First-principles data

Formula & Space group & Method & Cell volume per atom [Å³/atom] \\
\hline
N₆ScW₂Y & C2/c & r²SCAN & 15.0 \\
Co₈NbSc₃ & R3m & r²SCAN & 13.4 \\
Br₈Na₂PuU & P2/m & r2SCAN+U & 34.7 \\
Al₃Ge₂O₁₄SbSr₃ & P321 & r²SCAN & 13.1 \\
Cs2GeOSeS & C2/m & r2SCAN+rVV10 & 32.1 \\
Au₃Nb₁₀RhTa₂ & Pmmm & r²SCAN & 17.6 \\
Br₁₂NaPu₅ & C2/m & r2SCAN+rVV10 & 33.7 \\
Ge₂La₅Sn & I4/mcm & r²SCAN & 31.6 \\